Compound, System, Functional, Remark, Ligand-uptake reaction energy [eV]
α-AlF3(01-12) at its sixfold site, "reaction Al(acnac)2* + F* + Hacnac(g) → Al(acnac)3* + HF(g) (acnac = 4-iminopent-2-en-2-olate) at a top Al atom (originally bonded to 6 F), 1.92 nm² cell", RPBE//r2SCAN+rVV10, not checked against measurements; a state may be metastable; crowded by its periodic images, 2.89
Ni(111) with an adatom, "reaction NiCl2* + PMe3(g) → NiCl2(PMe3)* at the added Ni atom (originally bonded to 3 Ni), 1.30 nm² cell", rev-vdW-DF2//r2SCAN+rVV10, not checked against measurements; a state may be metastable, -1.73
(110) facet of MgF2, "reaction Mg* + F* + iPrOH(g) → Mg(OiPr)* + HF(g) at a top Mg atom (originally bonded to 5 F), surface area of 1.58 nm² per cell", HSE06-D3(BJ)//r2SCAN+rVV10, not checked against measurements, 0.27
amorphous HfOF2, "reaction Hf* + F* + H2(g) → HfH* + HF(g) at a top Hf atom (originally bonded to 6 F), 1.39 nm² cell", RPBE//r2SCAN+rVV10, not checked against measurements; one site of one small amorphous model, 1.89
"fluorinated monoclinic ZrO2(-111), with 18.0 F per nm²", "reaction Zr(NH2)* + F* + NH3(g) → Zr(NH2)2* + HF(g) at a top Zr atom (originally bonded to 6 F; already out on the surface, 6.4 Å from its lattice site), in a rebuilt form of the surface, 1.33 nm² cell", rev-vdW-DF2//r2SCAN+rVV10, "not checked against measurements; a state may be metastable; includes a rearrangement of the surface; the surface has many rebuilt forms, and lower ones may exist; the surface is metastable, as it has a lower form", 0.85
SnF4(001), "reaction Sn(tfac)2* + F* + Htfac(g) → Sn(tfac)3* + HF(g) (tfac = trifluoroacetylacetonate) at a top Sn atom (originally bonded to 6 F), 1.65 nm² cell", rev-vdW-DF2//r2SCAN+rVV10, not checked against measurements; a state may be metastable; crowded by its periodic images, 0.82
ScF3(100) slab at its fivefold-coordinated site, "reaction Sc(CH3CN)* + CH3CN(g) → Sc(CH3CN)2* at a top Sc atom (originally bonded to 5 F), surface area of 1.62 nm² per cell", RPBE//r2SCAN+rVV10, not checked against measurements; a state may be metastable; includes a rearrangement of the surface, 0.41
sixfold-coordinated site on GaF3(01-12), "reaction Ga* + F* + CH3OH(g) → Ga(OCH3)* + HF(g) at a top Ga atom (originally bonded to 6 F), surface area of 2.01 nm² per cell", ωB97M-V//r2SCAN+rVV10, not checked against measurements; a state may be metastable, -0.28
(111) facet of CdF2, "reaction Cd* + F* + Ga(NMe2)3(g) → Cd(NMe2)* + GaF(NMe2)2(g) at a top Cd atom (originally bonded to 7 F), surface area of 1.50 nm² per cell", RPBE//r2SCAN+rVV10, not checked against measurements; a state may be metastable, 0.55
clean β-Ga2O3(010), "reaction GaCl3(N2H4)* + N2H4(g) → GaCl3(N2H4)2* at a top Ga atom (originally bonded to 3 O), surface area of 1.37 nm² per cell", RPBE//r2SCAN+rVV10, "not checked against measurements; a state may be metastable; the surface is metastable, as it has a lower form", 0.07
"(-111) crystal plane of beta-phase ZrF4, as a surface", "reaction ZrI* + F* + HI(g) → ZrI2* + HF(g) at a top Zr atom (originally bonded to 6 F), surface area of 1.80 nm² per cell", r2SCAN+rVV10, not checked against measurements, 0.82
HfF4(-111), "reaction Hf(C2H5)* + F* + C2H6(g) → Hf(C2H5)2* + HF(g) at a top Hf atom (originally bonded to 6 F), 1.78 nm² cell", rev-vdW-DF2//r2SCAN+rVV10, not checked against measurements, 2.40
pristine anatase TiO2(101), "reaction Ti* + Htfac(g) → Ti(tfac)* + H* (on O) (tfac = trifluoroacetylacetonate) at a top Ti atom (originally bonded to 5 O), surface area of 1.55 nm² per cell", r2SCAN+rVV10, not checked against measurements, -1.49
"(111) crystal plane of beta-phase PbF2, as a surface", "reaction PbH* + F* + H2(g) → PbH2* + HF(g) at a top Pb atom (originally bonded to 7 F), surface area of 1.35 nm² per cell", r2SCAN+rVV10, not checked against measurements; a state may be metastable; may include a rearrangement of the surface, 1.57
clean CoO(100), "reaction CoCl2(NH3)* + NH3(g) → CoCl2(NH3)2* at a top Co atom (originally bonded to 5 O), surface area of 1.42 nm² per cell", r2SCAN+rVV10, not checked against measurements, -0.53
adsorbate-free hexagonal La2O3(0001) surface, "reaction LaCl3* + NH3(g) → LaCl3(NH3)* at a top La atom (originally bonded to 6 O), surface area of 1.20 nm² per cell", ωB97M-V//r2SCAN+rVV10, not checked against measurements; a state may be metastable; the last uptake includes an O atom's return to its site, -0.47
amorphous SiO2 (1.4 free OH per nm²), "reaction Si(HCOO)3* + HCOOH(g) → Si(HCOO)4* + H* (on O) at a top Si atom (originally bonded to 4 O), surface area of 1.45 nm² per cell", HSE06-D3(BJ)//r2SCAN+rVV10, "not checked against measurements; a state is an ion pair, not a neutral adsorbed molecule; a state may be metastable; another Si also takes a fifth neighbour, which the equation doesn't show; one patch of a glass that a learned potential made; the site is in a strained three-membered ring; the surface is metastable, as it has a lower form", -0.76
fluorinated (110)-oriented rutile SnO2 with a surface fluorine concentration of 9.3 atoms nm⁻², "reaction Sn* + pyridine(g) → Sn(py)* (py = pyridine) at a top Sn atom (originally bonded to 5 O and 1 F), surface area of 1.29 nm² per cell", RPBE//r2SCAN+rVV10, not checked against measurements; a state may be metastable; sensitive to the slab's thickness, 1.56
(111) facet of CaF2, "reaction Ca* + CO(g) → Ca(CO)* at a top Ca atom (originally bonded to 7 F), surface area of 1.52 nm² per cell", r2SCAN+rVV10, not checked against measurements, -0.25
surface-fluorinated bixbyite Y2O3(111) (F coverage: 3.1 atoms/nm²), "reaction Y(NMe2)2* + F* + Ga(NMe2)3(g) → Y(NMe2)3* + GaF(NMe2)2(g) at a top Y atom (originally bonded to 3 O and 3 F), surface area of 1.94 nm² per cell", ωB97M-V//r2SCAN+rVV10, not checked against measurements; a state may be metastable, 1.57
BaF2(111), "reaction Ba* + F* + CH3OH(g) → Ba(OCH3)* + HF(g) at a top Ba atom (originally bonded to 7 F), 1.48 nm² cell", HSE06-D3(BJ)//r2SCAN+rVV10, not checked against measurements, 0.81
clean MgO(100), "reaction MgCl2* + THF(g) → MgCl2(THF)* at a top Mg atom (originally bonded to 5 O), surface area of 1.41 nm² per cell", RPBE//r2SCAN+rVV10, not checked against measurements; a state may be metastable, -0.08
CoCl2(10-14) slab with one more CoCl2 unit, "reaction CoBr* + Cl* + HBr(g) → CoBr2* + HCl(g) at the added Co atom (originally bonded to 4 Cl), surface area of 1.49 nm² per cell", rev-vdW-DF2//r2SCAN+rVV10, not checked against measurements; its electronic state is in doubt, -0.29
GaN(0001) at θ(F) = 0.75 ML with respect to top-layer Ga, "reaction Ga(Me2amd)* + F* + H(Me2amd)(g) → Ga(Me2amd)2* + HF(g) (Me2amd = N,N'-dimethylacetamidinate) at a top Ga atom (originally bonded to 3 N and 3 F), surface area of 1.40 nm² per cell", RPBE//r2SCAN+rVV10, not checked against measurements; a state may be metastable; the polar slab has an unscreened field, 2.92
clean α-Fe2O3(01-12), "reaction Fe(OCH3)* + CH3OH(g) → Fe(OCH3)2* + H* (on O) at a top Fe atom (originally bonded to 5 O), surface area of 1.35 nm² per cell", r2SCAN+rVV10, not checked against measurements, -0.56
(110) facet of CuCl, "reaction Cu* + PEt3(g) → Cu(PEt3)* at a top Cu atom (originally bonded to 3 Cl), surface area of 1.60 nm² per cell", RPBE//r2SCAN+rVV10, "not checked against measurements; the whole slab distorted, so it may not be the real surface", -0.51
β-Si3N4(0001) with 6.0 F and 6.0 NH per nm², "reaction Si* + F* + Hdmae(g) → Si(dmae)* + HF(g) (dmae = 2-dimethylaminoethoxide) at a top Si atom (originally bonded to 3 N and 1 F), 1.50 nm² cell", ωB97M-V//r2SCAN+rVV10, not checked against measurements, 0.01
(010) facet of YF3, "reaction Y* + F* + HBr(g) → YBr* + HF(g) at a top Y atom (originally bonded to 8 F), surface area of 1.66 nm² per cell", r2SCAN+rVV10, not checked against measurements, 0.07
clean α-Al2O3(0001), "reaction AlCl3(CH3CN)* + CH3CN(g) → AlCl3(CH3CN)2* at a top Al atom (originally bonded to 3 O), surface area of 1.37 nm² per cell", rev-vdW-DF2//r2SCAN+rVV10, not checked against measurements; a state may be metastable; crowded by its periodic images, -0.55
(110) facet of CoF2, "reaction Co(CH3)* + F* + Al(CH3)3(g) → Co(CH3)2* + AlF(CH3)2(g) at a top Co atom (originally bonded to 5 F), surface area of 1.25 nm² per cell", RPBE//r2SCAN+rVV10, not checked against measurements; its electronic state is in doubt, -0.08
FeF3(01-12) slab at its fivefold-coordinated site, "reaction Fe* + F* + Sn(acac)2(g) → Fe(acac)* + SnF(acac)(g) at a top Fe atom (originally bonded to 5 F), surface area of 1.33 nm² per cell", r2SCAN+rVV10, not checked against measurements, -1.29
"fluorinated bixbyite In2O3(111), with 3.4 F per nm²", "reaction In* + en(g) → In(en)* (en = ethylenediamine) at a top In atom (originally bonded to 3 O and 3 F), 1.78 nm² cell", HSE06-D3(BJ)//r2SCAN+rVV10, not checked against measurements, -1.61